[r²SCAN+D3(BJ)-ATM] ordered Na₀.₂₅Li₀.₇₅H (Pm3̄m): cell volume per atom = 9.5 Å^3/atom
[PET-OMAD-S+D3(BJ) (machine-learned potential)] Bi₂InSbTe₆ (Pm): lowest optical phonon frequency at Γ (imaginary shown as negative) = 41.88 cm⁻¹
[PBE+D3(BJ)] Zn2SSe (P-4m2), neutral Zn-on-S antisite, 32-atom cell (remark: doubtful): net μ_spin per cell = 1.997 Bohr magnetons
[HSE06 hybrid DFT] Sc₂SeTe₂, freestanding sheet (remark: doubtful): ionization potential = 5.71 eV
[GGA-PBEsol] YNi₂B₂C (I4/mmm), (100) face, 7.0 Å film: WF = 4.18 eV
[DFT-LDA] Pt2Mo-type VNi₂, (001) face, 15.0 Å film: surface energy per unit area = 3.57 J m-2
[GGA-PBEsol] Al2B3As5 (Cm), S substituting for As (site 4 of 5), 1 in 15: cell parameter a = 6.353 Å, b = 3.586 Å, c = 15.24 Å, mean dopant-site bond length (CN = 4) = 2.352 Å, per-atom volume change ΔV/V0 = 0.291 %
[DFT-LDA] VSnS₃Se (P2₁/m): DOS within ~0.4 eV of EF = 0.616 states/eV per atom, spin polarization near EF = 19.09 %, largest single-site spin moment (m_max) = 0.424 Bohr magnetons